Simulation summary

interface-adjacent O vacancy for o-HfO2(100) on a-SiO2, 1.8 Å into orthorhombic HfO2 from interface 1, site bonded to 3 Hf
functional: r2SCAN meta-GGA
remark: one site in one model; a metastable level in HSE06; the same calculation in HSE06 missed its lab check
defect charge transition energy (+1/0) above the valence band edge of orthorhombic HfO2: 3.23 eV
defect charge transition energy (0/-1) above the valence band edge of orthorhombic HfO2: 4.27 eV
defect charge transition energy (-1/-2) above the valence band edge of orthorhombic HfO2: 4.00 eV

bcc W, platinum–vacancy pair, in the energetically most favorable arrangement on its migration route
functional: GGA-PBEsol
remark: this method missed its lab check
lowest principal elastic dipole moment (positive sign: defect expands the lattice): -15.8 eV
P2, elastic dipole tensor eigenvalue with P1 ≤ P2 ≤ P3 (positive for expansion): -12.2 eV
highest principal component of the elastic dipole tensor, P_max (positive for expansion of the host): -12.2 eV

the reaction AlH2(acac)* → AlH2* + acac* on Al/Cu-terminated η2-CuAl(001) (axes b < c < a), acac: acetylacetonate
functional: harmonic transition-state theory on r2SCAN+rVV10//rev-vdW-DF2
remark: the same calculation in rev-vdW-DF2 missed its lab check on barriers; no saddle was found on the path
log10 of the rate constant of the forward reaction in s⁻¹ at 200 °C: 0.9
log10 of the rate constant of the forward reaction in s⁻¹ at 300 °C: 3.6
log10 of the rate constant of the forward reaction in s⁻¹ at 400 °C: 5.6
300 °C reverse rate constant per site at unit coverages, log10(k/s⁻¹): 9.4
log10 of the reaction probability per incident gas molecule at 300 °C: 0.0

Pd diffusion along the coincidence interface of Rh(111) with Ti-terminated TiN(111), matched at 16:13 surface cells, rotated by 13.9°, TiN strained by -0.4% and -0.4%
functional: RPBE
remark: the same calculation in r2SCAN missed its lab check; an idealized interface; metastable, as the host can rebuild around the defect
ΔE(Pd_Rh–V_Rh) vs. the lowest-energy Pd configuration there: 1.28 eV